First-principles data

Formula; Symmetry; Case; Functional; Hole effective mass mh* harmonically averaged over directions [m_0]; Median of the optical transition energies [eV]
indium gold oxide In₃AuO₆; P-1, #2; under an applied pressure of 2 GPa; DFT-r2SCAN; 1.198; 6.490